| formula | symmetry | functional | remark | energy of mixing from In3Ga and Cu3Ga in the Pm-3m structure [meV/atom] |
|---|---|---|---|---|
| Ga2Cu5In | I4/mmm | HSE06 | doubtful: it includes the strain energy of another functional's geometry | 63.28 |